r2SCAN meta-GGA predicts that LaYGa2 (space group P4/mmm) has a volume-normalised absorption cross-section of a small spherical particle in water over 400–700 nm of 14 μm²/μm³ and a volume-normalised absorption cross-section of a small spherical particle in water over 700–1350 nm of 3.4 μm²/μm³.
r2SCAN meta-GGA gives antiperovskite Fe3SnN a volume-normalised absorption cross-section of a small spherical particle in water over 400–700 nm of 14 μm²/μm³ and a volume-normalised absorption cross-section of a small spherical particle in water over 700–1350 nm of 4.4 μm²/μm³.
r2SCAN meta-GGA predicts that Ti2TaCo (space group P4/mmm) has a volume-normalised absorption cross-section of a small spherical particle in water over 400–700 nm of 12 μm²/μm³ and a volume-normalised absorption cross-section of a small spherical particle in water over 700–1350 nm of 4.1 μm²/μm³.
r2SCAN meta-GGA predicts that Y3Mg3PtCuAu (space group P-6) has a volume-normalised absorption cross-section of a small spherical particle in water over 400–700 nm of 24 μm²/μm³ and a volume-normalised absorption cross-section of a small spherical particle in water over 700–1350 nm of 5.6 μm²/μm³.
r2SCAN meta-GGA predicts that Ag2Au3Ge (space group Cmmm) has a volume-normalised absorption cross-section of a small spherical particle in water over 400–700 nm of 19 μm²/μm³ and a volume-normalised absorption cross-section of a small spherical particle in water over 700–1350 nm of 3.0 μm²/μm³.
r2SCAN meta-GGA predicts that Ir2PdZn8 (space group Cmmm) has a volume-normalised absorption cross-section of a small spherical particle in water over 400–700 nm of 20 μm²/μm³ and a volume-normalised absorption cross-section of a small spherical particle in water over 700–1350 nm of 4.5 μm²/μm³.
r2SCAN meta-GGA gives Pd6Ag5Al (space group Cmmm) a volume-normalised absorption cross-section of a small spherical particle in water over 400–700 nm of 22 μm²/μm³ and a volume-normalised absorption cross-section of a small spherical particle in water over 700–1350 nm of 5.1 μm²/μm³.
r2SCAN meta-GGA predicts that MgPd2Sn (space group P4/mmm) has a volume-normalised absorption cross-section of a small spherical particle in water over 400–700 nm of 30 μm²/μm³ and a volume-normalised absorption cross-section of a small spherical particle in water over 700–1350 nm of 4.0 μm²/μm³.